Simulation summary

Calculations on a surface Al atom (bonded to H and 3 O; 0.5 Å above the adsorbate-free surface's top heavy atom) beside reacted Si2H6 (split into H5Si2 (on O) and H (on Al)) on bare alpha-Al2O3 (0001) (surface coverage 0.73 nm⁻²) with HSE06 ΔSCF on r2SCAN+rVV10 geometries (remark: its lab check passed, but had no case like this; its calibration, in a metal, may not carry over; other products may be lower) yield an Al 2p3/2 core-level binding energy (CLBE, from the surface's pre-adsorption vacuum level, aligned to one measured peak) of 78.40 eV.

Calculations on a Zn atom (bonded to 5 O; 2.72 Å from the defect) at interstitial H (charge +1; as a hydroxyl; nearest metals Zn at 2.2 Å, Ga at 2.3 Å, In at 2.4 Å, In at 2.6 Å and Zn at 2.7 Å) in amorphous InGaZnO4 with LAK on r2SCAN geometries (remark: such values missed their lab check; a learned potential made the glass) yield a zinc-67 quadrupolar coupling C_Q of -3.9 MHz.

With ωB97M-V//r2SCAN+rVV10, we obtain for the reaction O-H* + Ru(C6H6)(chd) → O-Ru(C6H6)(chd·H)* (Ru(C6H6)(chd) = (benzene)(1,3-cyclohexadiene)ruthenium) at a full inhibitor layer of acetic acid (bound by AcOH + OH* → C2H3O2* + H2O; 0.7 per nm²) on SiOCH model surface of methylated a-SiO2 (2.8 Si-CH3/nm², 1.4 OH/nm²) (1.45 nm² supercell) (remark: not checked against measurements; a spectator ligand has slipped on or left its metal; from a constrained structure, not a true saddle; one patch of a glass that a learned potential made; the slab may have a lower form) an ETS − E(separated reactants) of 1.63 eV, a ΔE‡ (from the adsorbed state) of 2.31 eV and an ETS(inhibited) − ETS(uninhibited), each at its best site of 1.50 eV.

With r2SCAN + T-matrix and Boltzmann transport, we obtain for interstitial Zn in C (Fd-3m) (neutral) (remark: this method missed its lab check) a 300 K lattice thermal conductivity at a defect density of 1E17 cm-3 of 2310 W/mK, a 300 K lattice thermal conductivity at a defect density of 1E18 cm-3 of 2090 W/mK, a κ_lat(300 K) at a defect concentration of 1×10¹⁹ cm⁻³ of 1290 W/mK and a kph (300 K, defect conc. 1e20 cm⁻³) of 424 W/mK.

Calculations on a Zn atom (bonded to 4 O; to 3 O without the defect; 3.78 Å from the defect) at an O vacancy (charge 0; the missing O was bonded to 4 Zn; nearest metals Zn at 1.5 Å, Zn at 1.6 Å, Zn at 2.3 Å, Zn at 2.4 Å and Zn at 3.6 Å) in a-GaZnO (Ga:Zn = 1:5) with HSE06 on r2SCAN geometries (remark: such values missed their lab check; a learned potential made the glass) yield a zinc-67 quadrupolar coupling C_Q of 41.4 MHz.

Calculations on an ordered alloy with Pb on 1 of 16 Si sites in Si (Fd-3m) (neutral Si15Pb cell of symmetry F-43m, in tension along [111], other stresses relaxed) with r2SCAN yield a true stress σ at a tensile strain of 1% of 1.73 GPa, a true stress σ at a tensile strain of 2.5% of 4.23 GPa, a true stress σ at a tensile strain of 5% of 8.12 GPa, a true stress σ at a tensile strain of 7.5% of 11.6 GPa, a true stress σ at a tensile strain of 10% of 14.5 GPa and a true stress σ at a tensile strain of 12.5% of 16.7 GPa.

With transition-state theory on rev-vdW-DF2, we obtain for a single Mn adatom on clean GaN(10-10) (remark: the same calculation in r2SCAN+rVV10 missed its lab check on barriers; the search for paths was incomplete; a saddle lies slightly off the traced path; the prefactor is assumed, and may be tenfold off) a rate constant k_hop(25 °C) per path, easiest direction of 2.3e+06 s⁻¹, a rate constant k_hop(100 °C) per path, easiest direction of 5.7e+07 s⁻¹, a rate constant k_hop(250 °C) per path, easiest direction of 2.4e+09 s⁻¹ and a rate constant k_hop(400 °C) per path, easiest direction of 2e+10 s⁻¹.

With r2SCAN+rVV10, we obtain for single Mo atom on freestanding pristine monolayer MoSe2 in the 1H phase (at the saddle point for penetration through the sheet) a deformation energy of the sheet of 3.20 eV.

Calculations on oxygen-deficient Dy-doped rutile TiO2 (2 Ti-site Dy and 1 O vacancy in 16 f.u.) (most stable of the configurations tested, unstressed P1 structure, axes as in ideal rutile with a ≤ b) with r2SCAN+rVV10 (remark: this method missed its lab check; the rutile cell is partly reconstructed; the rutile cell can't hold a distortion that may lower it; the cell is polar, so this may be a frozen ferroelectric's response; undoped rutile TiO2 comes out much too soft) yield a soft-mode frequency (E ∥ a) of 59 1/cm, a b-axis soft-mode frequency of 66 1/cm, a polar soft-mode frequency ωSM along c of 59 1/cm, a fraction of the a-axis ionic permittivity due to the soft mode of 0.09, a soft-mode share of the b-axis lattice permittivity of 0.14 and a soft-mode dielectric strength normalised to the sum over all polar phonons (E ∥ c) of 0.33.

With r2SCAN-D4//ωB97X-D3(BJ), we obtain for the gas-phase dissociative ionization e⁻ + MoO2Cl(NEtMe) → MoO2Cl⁺ + NEtMe + 2 e⁻ (remark: not checked against measurements) a reaction threshold energy from thermochemistry at 0 K of 12.84 eV.

Calculations on Au substituting for Ta in amorphous TaC (mean of the per-site values) with PBEsol on r2SCAN geometries (remark: not checked against measurements; a learned potential made the glass; some hops end in hardly any well; some hops differ from the host atom's; other atoms move most in some hops; some hops don't start from their lowest state; only 2 sites gave a value; sites were chosen for an easy hop of the host's atom) yield a relative activation energy for vacancy hopping vs Ta (barrier difference less binding) of -1.94 eV.

With rev-vdW-DF2//PBE0-D3(BJ), we obtain for the gas-phase reaction SiI3OC(CH3)(CHC(CH3)(O)) → CH3CCC(CH3)O + SiI3OH (remark: the same calculation in ωB97M-V missed its lab check on main-group barriers) a ΔH‡(298 K), single step of 284.0 kJ mol⁻¹.